First-principles data

a-InGaZnO4 cooled at a rate of 3 × 10¹² K/s, O atom (bonded to 2 In and 2 Zn at 2.03 to 2.39 Å), non-defective cell, melt-quench realization 8 by LAK on r2SCAN geometries (remark: such values missed their lab check; a learned potential made the glass) => electric quadrupole coupling constant C_Q of the O-17 nucleus 2.08 MHz